First-principles data

When a (11-20) slab of TlCuZn10S12 (P3, #143) (against: water) is calculated with band alignment (HSE06, as a correction to r²SCAN), the margin for making hydrogen at pH 7 by HSE06 is -0.15 eV, the margin for making oxygen at pH 7 by HSE06 is 0.87 eV and the limiting margin for splitting neutral water by HSE06 is -0.15 eV.
When a (100) slab of KNbO3 (P4mm, #99) (against: water) is calculated with band alignment (HSE06, as a correction to r²SCAN+rVV10) (remark: about 1.8 eV less on a face of like energy; a learned potential puts a cut that couldn't be used 0.21 J/m² lower), the margin for making hydrogen at pH 7 by HSE06 is 1.31 eV.